According to PBE+D3(BJ), GaAlIn2N4 (P3m1) (remark: doubtful: it includes the strain energy of another functional's geometry) has a mixing energy relative to InGaN2 and InAlN2 in the P3m1 structure of 2.569 meV atom⁻¹. According to DFT-PBE, In3Al2GaN6 (P31m) (remark: doubtful: it includes the strain energy of another functional's geometry) has a mixing energy relative to InGaN2 and InAlN2 in the P3m1 structure of -1.170 meV atom⁻¹.